Computed values

Formula & System & Theory & Remark & Mean ICOHP of the intact back bonds to Ru before the modification (surface Ru bonded to 1 I of the added atoms) [eV] & Mean ICOHP of the intact back bonds to Ru after the modification (surface Ru bonded to 1 I of the added atoms) [eV] \\
\hline
I adsorbed on clean Ru(10$\bar{1}$0), coverage 8.7 nm⁻² & cell area 0.92 nm² & r2SCAN+rVV10 & from a provisional projection; its electronic state is in doubt; r2SCAN+rVV10's magnetism here may be an artefact & -1.59 & -1.54 \\